Calculated properties

Fe3Pt2, slab cut parallel to the (001) plane, approx. thickness: 9 Å, orientation: {100} (parent cubic basis), substitution: Mn for outermost Fe; GGA-PBEsol; nearest-neighbor distance averaged over all atoms: 2.661 Å; vertical distance between the top and bottom atoms: 7.591 Å; separation between a replacement atom and the closest atom in the rest of the thin film: 2.675 Å
CTa2, slab cut parallel to the (11-20) plane, ~8 Å thick, outermost Ta replaced by Nb; GGA-PBEsol; nearest-neighbor distance averaged over all atoms: 2.111 Å; vertical distance between the top and bottom atoms: 6.054 Å; separation between a replacement atom and the closest atom in the rest of the thin film: 2.073 Å
Mn2ZnC, slab cut parallel to the (11-20) plane, ≈8-Å-thick layer with the outermost Mn substituted by Fe, indices in the ordered crystal's lattice basis; GGA-PBEsol; nearest-neighbor distance averaged over all atoms: 2.035 Å; vertical distance between the top and bottom atoms: 7.119 Å; separation between a replacement atom and the closest atom in the rest of the thin film: 1.802 Å
TiTaZnC (R3m), (11-20) surface, 7.7 Å film; r2SCAN meta-GGA; nearest-neighbor distance averaged over all atoms: 2.174 Å; slab thickness between the outermost nuclei: 6.124 Å; minimum distance between any two atoms: 2.018 Å
Rh5Pt2(0 0 1) (I4/mmm, No. 139), d_slab = 13.4 Å; r2SCAN meta-GGA; nearest-neighbor distance averaged over all atoms: 2.680 Å; slab thickness between the outermost nuclei: 11.31 Å; minimum distance between any two atoms: 2.663 Å
LaAuSn(11-20) (P63mc, No. 186), d_slab = 4.8 Å; GGA-PBEsol; nearest-neighbor distance averaged over all atoms: 2.844 Å; slab thickness between the outermost nuclei: 2.797 Å; minimum distance between any two atoms: 2.843 Å
LiTlHgTe2(0 0 1) (C2/m, No. 12), d_slab = 9.1 Å; HSE06 hybrid DFT; nearest-neighbor distance averaged over all atoms: 2.910 Å; slab thickness between the outermost nuclei: 6.546 Å; minimum distance between any two atoms: 2.801 Å
Cu3Au-type TiPt3(3 1 1), d_slab = 5.9 Å; r2SCAN meta-GGA; nearest-neighbor distance averaged over all atoms: 2.583 Å; slab thickness between the outermost nuclei: 4.556 Å; minimum distance between any two atoms: 2.388 Å